First-principles data

- AlAs(110)/RuO2 interface: DFT-r2SCAN interface energy E_int -5.51 J m⁻²
- HfB2 on InGaAs2(001): DFT-r2SCAN interface energy E_int 2.04 J m⁻²
- GaSb(001)/K interface: DFT-r2SCAN interface energy E_int -0.655 J m⁻²
- CoSi2 on CdSe(0001): DFT-r2SCAN interface energy E_int 1.48 J m⁻²
- InP(001)/Rh2Si interface: DFT-r2SCAN interface energy E_int 0.662 J m⁻²
- NiAs on AlSb(001): DFT-r2SCAN interface energy E_int 0.672 J m⁻²
- CdSe(0001)/TiSi interface: DFT-r2SCAN interface energy E_int 0.350 J m⁻²
- GaAs(001)/CoSi interface: DFT-r2SCAN interface energy E_int 1.89 J m⁻²
- Ge(001)/La5Si3 interface: DFT-r2SCAN interface energy E_int -0.726 J m⁻²
- BP(110)/Zr interface: DFT-r2SCAN interface energy E_int -1.54 J m⁻²
- GaAs(110)/HfN interface: DFT-r2SCAN interface energy E_int 1.24 J m⁻²
- Ge(001)/TaSi2 interface: DFT-r2SCAN interface energy E_int 1.58 J m⁻²